DFT results

| Compound | Symmetry | Functional | Result |
|---|---|---|---|
| LaAu2Si2 | P4/nmm | HISS | computed VBM–CBM gap 0.0 eV |
| NpRh2Si2 | I4/mmm | r2SCAN | N(E) within ~0.2 eV of E_F 0.559 states/eV per atom; spin polarization near the Fermi level 27.83 %; maximum site-projected spin moment 3.731 μB |